First-principles data

Q: What does PBEsol (partly with r2SCAN force constants) + T-matrix give for Mg-site Sn in MgO (charge-neutral) (remark: not checked against measurements)?
A: The ν$_{res}$, lowest resonant scattering frequency of phonons, sharp or broad, from phase shifts is 3.7 THz.